First-principles data

compound & symmetry & system & theory & calculated bandgap energy [eV] \\
\hline
antifluorite K$_2$Se & Fm$\bar{3}$m & structure from r2SCAN with the rVV10 vdW correction & QSGW & 5.1 \\